Calculations on the (101̄0) surface of hexagonal Pd₂Si (palladium silicide) (P6̄2m) (outer planes as cut: Pd/Pd2Si/Pd/Si at depths of 0.0/1.5/3.0/3.4 Å) with rev-vdW-DF2 (remark: not checked against measurements) yield a work function of 4.61 eV. Experimentally, Pd2Si (P-62m) has a work function of 5.1 eV.